compound	symmetry	case	method	remark	result
BN	F-43m	C on B's site, charge 0, spin 1/2, about C3v symmetry, nucleus: B with 4 N at 1.55 to 1.56 Å, 2.35 Å from the atom with the most spin, mean of 3 alike	r2SCAN on HSE06 geometries	this charge is never the stable one; in a test radical the isotropic part was over 25% off the all-electron value	isotropic ¹¹B hyperfine coupling constant 19.4 MHz; dipolar hyperfine coupling T of ¹¹B (A∥ = a_iso + 2T) 1.22 MHz
4H-SiC	P63mc	B on C's site next to a vacancy of C, 4H polytype, charge 0, spin 1/2, on the quasi-cubic site of C and the quasi-cubic site of C, about C1 symmetry, nucleus: B with 4 Si at 1.92 to 1.96 Å, part of the defect, 3.53 Å from the atom with the most spin	PBEsol on HSE06 geometries	-	isotropic ¹¹B hyperfine coupling constant -1.06 MHz; dipolar hyperfine coupling T of ¹¹B (A∥ = a_iso + 2T) 0.96 MHz; ¹¹B nuclear quadrupole coupling eQV_zz/h 0.72 MHz; Voronoi spin population of the atom 0.008 electrons
α-quartz SiO2	P3221	B on Si's site next to C on O's site, charge 0, spin 1/2, about C1 symmetry, nucleus: B with 2 O at 1.35 to 1.36 Å and 1 C at 1.55 Å, part of the defect, 1.55 Å from the atom with the most spin	DD-PBE0 on HSE06 geometries	-	isotropic ¹¹B hyperfine coupling constant -37.7 MHz; dipolar hyperfine coupling T of ¹¹B (A∥ = a_iso + 2T) 1.85 MHz; ¹¹B nuclear quadrupole coupling eQV_zz/h 4.25 MHz; Voronoi spin population of the atom 0.009 electrons
β-Si3N4	P63/m	B on Si's site next to O on N's site, charge -1, spin 1/2, on the N site with 3 Si at a mean 1.74 Å, about C1 symmetry, nucleus: B with 3 N at 1.52 to 1.55 Å and 1 Si at 2.27 Å, part of the defect and with the most spin	PBEsol on HSE06 geometries	this charge is never the stable one	isotropic ¹¹B hyperfine coupling constant 58.5 MHz; dipolar hyperfine coupling T of ¹¹B (A∥ = a_iso + 2T) 33.5 MHz; ¹¹B nuclear quadrupole coupling eQV_zz/h 0.17 MHz; Voronoi spin population of the atom 0.443 electrons
HfSiO4	#141	substitutional boron on the silicon site (BSi), charge +1, spin 1, about C2v symmetry, nucleus: B with 4 O at 1.41 to 1.55 Å, part of the defect, 1.55 Å from the atom with the most spin	DD-PBE0 on HSE06 geometries	a lower, rearranged state exists	isotropic ¹¹B hyperfine coupling constant -19.2 MHz; dipolar hyperfine coupling T of ¹¹B (A∥ = a_iso + 2T) -1.33 MHz; ¹¹B nuclear quadrupole coupling eQV_zz/h -1.47 MHz; Voronoi spin population of the atom -0.027 electrons
Si2N2O	Cmc21	B on Si's site, charge 0, spin 1/2, about C1 symmetry, nucleus: B with 1 O at 1.45 Å and 3 N at 1.56 to 1.70 Å, part of the defect, 1.7 Å from the atom with the most spin	HSE06	in a test radical the isotropic part was over 25% off the all-electron value	isotropic ¹¹B hyperfine coupling constant -11.5 MHz; dipolar hyperfine coupling T of ¹¹B (A∥ = a_iso + 2T) 1.69 MHz
Si	-	boron in an interstitial position (B_i), charge 0, spin 1/2, about Cs symmetry, nucleus: B with 4 Si at 1.98 to 2.14 Å, part of the defect and with the most spin	DD-PBE0 on HSE06 geometries	this charge is never the stable one	isotropic ¹¹B hyperfine coupling constant 29.6 MHz; dipolar hyperfine coupling T of ¹¹B (A∥ = a_iso + 2T) 19.3 MHz; ¹¹B nuclear quadrupole coupling eQV_zz/h -1.23 MHz; Voronoi spin population of the atom 0.322 electrons
zinc-blende SiGe	F-43m	B on Ge's site next to a vacancy of Si, an ordered alloy, charge 0, spin 1/2, about Cs symmetry, nucleus: B with 3 Si at 2.03 Å, part of the defect, 4.38 Å from the atom with the most spin	r2SCAN on HSE06 geometries	in a test radical the isotropic part was over 25% off the all-electron value	isotropic ¹¹B hyperfine coupling constant 0.36 MHz; dipolar hyperfine coupling T of ¹¹B (A∥ = a_iso + 2T) 0.72 MHz
GaN	-	boron-nitrogen pair (B_Ga–N_i), charge 0, spin 1/2, about Cs symmetry, nucleus: B with 4 N at 1.50 to 1.65 Å, part of the defect, 1.5 Å from the atom with the most spin	HSE06	in a test radical the isotropic part was over 25% off the all-electron value	isotropic ¹¹B hyperfine coupling constant -18.9 MHz; dipolar hyperfine coupling T of ¹¹B (A∥ = a_iso + 2T) 2.66 MHz